Simulation summary

gaseous Ru(PF3)3, name: tris(trifluorophosphine)ruthenium
functional: ωB97X-D3(BJ)
remark: a ground state's spin is unsure
shortest centre–ligand Ru–P bond distance: 2.092 angstrom
largest Ru–P separation between centre and ligand: 2.177 angstrom
smallest angle subtended at ruthenium by two bonded phosphorus atoms: 90 °
widest P–Ru–P angle: 132 °